| Crystal | Case | Method | Remark | Leading-edge position of the O K-edge XAS at σ_abs = 0.25 Mb [eV] | Centroid energy of the O K-edge absorption spectrum between 528 and 548 eV [eV] | Position of the only O K-edge absorption peak [eV] |
|---|---|---|---|---|---|---|
| amorphous InGaZnO4 | O atom (of a hydroxyl; neighbours Ga at 1.90 Å (which has 4 O), In at 2.17 Å (5 O); H at 0.981 Å; 0.98 Å from the defect) at interstitial H (charge +1; as a hydroxyl; nearest metals Ga at 2.5 Å, Ga at 2.6 Å, In at 2.6 Å, Ga at 2.9 Å and Zn at 3.1 Å), 1 eV broadening, energy scale calibrated to ZnO's measured peak | r2SCAN with a full core hole | such values missed their lab check; a learned potential made the glass | 533.88 | 539.26 | 537.1 |